O vacancy near the interface of orthorhombic HfO₂(100) on amorphous SiO₂, 3.0 Å into the orthorhombic HfO2 from interface 1, total charge 0, reaction: among the atoms of the O vacancy + H2, a step that breaks Hf-H and forms Hf-H and Hf-H
functional: HISS
remark: one path at one site in one model; a more direct path may be much lower; a doubtful saddle; no saddle lies above both ends; not checked against measurements
energy of the transition state relative to the neutral site alone and H2 in the gas: -0.47 eV

O vacancy in the vicinity of the a-Al₂O₃/a-ZrO₂ interface, 5.4 Å into the amorphous ZrO2 from interface 1, total charge 0, reaction: the O vacancy + H2 → 2 H on its cations
functional: RPBE
remark: one path at one site in one model; the H2 is bound to the site; a doubtful saddle; no saddle lies above both ends; more than one step, with one saddle converged; not checked against measurements
energy of the transition state relative to the neutral site alone and H2 in the gas: 0.42 eV

a regular Si-N bond near the interface of Si3N4 on Si(001), 1.7 Å into the amorphous Si3N4 from interface 2, total charge 0, reaction: among the atoms of Si-N + H2, a step that breaks H-H and forms Si-H and N-H
functional: hybrid DFT (HSE06)
remark: one path at one site in one model; a more direct path may be much lower; not checked against measurements
energy of the transition state relative to the neutral site alone and H2 in the gas: 3.26 eV

an O vacancy near the interface of amorphous Hf0.5Zr0.5O2 on amorphous SiO2, 1.2 Å into the amorphous Hf0.5Zr0.5O2 from interface 1, total charge 0, reaction: the O vacancy + H2 → 2 H on its cations
functional: RPBE
remark: one path at one site in one model; the H2 is bound to the site; not checked against measurements
energy of the transition state relative to the neutral site alone and H2 in the gas: 1.02 eV
energy of the final state relative to the neutral site alone and H2 in the gas: -0.73 eV